DFT (PBEsol) run on Zr3CN [R-3, no. 148], neutral point defect C(i), 30-atom cell finished: DOS within ~0.4 eV of EF = 0.509 states/eV per atom
DFT (PBEsol) run on magnesium ditantalate [P42/mnm, no. 136] finished: formation energy per atom = -3.0 eV/atom
DFT (PBEsol) run on cubic zinc telluride(110), 8.6 Å film finished: surface energy γ = 0.3 J/m²; vs experiment: surface energy 0.56 J/m² ((110) face, fracture energy, fracture experiments)
r²SCAN+D3(BJ) run on Zr2SSe2Te [P3m1, no. 156], point defect Bi(Te) (site 2 of 2), 1 in 8 finished: DOS within ~0.4 eV of EF = 0.361 states/eV per atom
DFT (PBE) run on MgLa3 [Pm-3m, no. 221] finished: DOS within ~0.2 eV of EF = 1.287 states/eV per atom
DFT (PBEsol) run on TaHf [R-3m, no. 166] finished: DOS within ~0.2 eV of EF = 1.352 states/eV per atom, mean magnitude of the group velocity on the Fermi surface = 5.102 10⁵ m/s
r2SCAN meta-GGA run on Ga5PAs4 [Cm, no. 8], point defect Si(As) (site 1 of 4), 1 in 20 (remark: doubtful) finished: substitution energy = 1.6 eV
PET-MAD-S 1.6 (machine-learned potential) run on ScYN2 [Pmmn, no. 59] finished: K0 = 163 GPa